[r2SCAN] Sr3CaIr2O9 [#14], T = 600 K: 50% thermal conductivity accumulation frequency = 47 1/cm, 90% thermal conductivity accumulation frequency = 92 1/cm
[r2SCAN + SOC] YCuO3 [#57], holes (remark: The undoped crystal's own electrons and holes change the coefficient by 10 μV/K or more up to 10¹⁸ per cm³ at 900 K, and the second set's often at heavier doping and lower temperature too. Those values hang on the gap, and on giving electrons and holes the same relaxation time. r2SCAN usually makes a gap too narrow. HSE06 gives these bands a gap of 2.53 eV): Seebeck coefficient at 900 K and a carrier concentration of 1e+18 cm⁻³ = 617 μV/K, Seebeck coefficient at 900 K and a carrier concentration of 1e+19 cm⁻³ = 600 μV/K, Seebeck coefficient at 900 K and a carrier concentration of 1e+20 cm⁻³ = 406 μV/K, Seebeck coefficient at 900 K and a carrier concentration of 1e+21 cm⁻³ = 216 μV/K
[r2SCAN] CdP2 [Pna21]: mean polar LO phonon energy = 24 meV
[r2SCAN] half-Heusler TiIrAs (remark: signs depend on the cell's orientation): Pockels coefficient r41 = 1.35 pm/V
[r2SCAN+rVV10 and r2SCAN] cesium tetrachloroplatinate [#123]: Fröhlich coupling constant α for electrons = 5.93, mean polar LO phonon energy = 13 meV
[r2SCAN] Sn3GeO5 [#4]: calculated Eg^dir = 2.19 eV, calculated SOC-corrected band gap = 1.86 eV
[r2SCAN + SOC] BiI3 [P-31m] (remark: The undoped crystal's own electrons and holes change the coefficient by 10 μV/K or more up to 10¹⁸ per cm³ at 900 K, and the second set's often at heavier doping and lower temperature too. Those values hang on the gap, and on giving electrons and holes the same relaxation time. r2SCAN usually makes a gap too narrow. HSE06 gives these bands a gap of 1.53 eV): equilibrium electron-hole pair density of the undoped crystal at 900 K = 5.4e+16 cm^-3
[r2SCAN] In2Sn2O7 [#227]: Fröhlich coupling constant α for electrons = 1.37, electron-polaron binding energy Eb = 68 meV, polaronic electron mass = 0.24 mₑ, Fröhlich coupling constant α for holes = 3.74, hole polaron binding energy = 193 meV, hole effective mass including the polaron correction = 3.8 mₑ
[r2SCAN] YPdGa [#62]: per cent change in a-axis length for a unit-cell volume change of 1 per cent = 0.47, Δb/b (%) per 1% ΔV/V = 0.26, percent c-axis strain at 1% volumetric strain = 0.27
[r2SCAN + SOC] Zn2MoO4(SeO3) [#4], holes (remark: The holes are so heavy that they may hop rather than move in bands, which the calculation assumes): Seebeck coefficient at 900 K and a carrier concentration of 1e+18 cm⁻³ = 824 μV/K, Seebeck coefficient at 900 K and a carrier concentration of 1e+19 cm⁻³ = 626 μV/K, Seebeck coefficient at 900 K and a carrier concentration of 1e+20 cm⁻³ = 427 μV/K, Seebeck coefficient at 900 K and a carrier concentration of 1e+21 cm⁻³ = 229 μV/K
[HSE06 + SOC] C2H3AgN4 [#15], holes: Seebeck coefficient at 900 K and a carrier concentration of 1e+18 cm⁻³ = 792 μV/K, Seebeck coefficient at 900 K and a carrier concentration of 1e+19 cm⁻³ = 593 μV/K, Seebeck coefficient at 900 K and a carrier concentration of 1e+20 cm⁻³ = 395 μV/K, Seebeck coefficient at 900 K and a carrier concentration of 1e+21 cm⁻³ = 194 μV/K
[r2SCAN] half-Heusler TiPtGe [F-43m]: per-axis rms displacement of Ti atoms from equilibrium at 298 K = 0.064 Å, per-axis rms displacement of Pt atoms from equilibrium at 298 K = 0.063 Å, per-axis rms displacement of Ge atoms from equilibrium at 298 K = 0.068 Å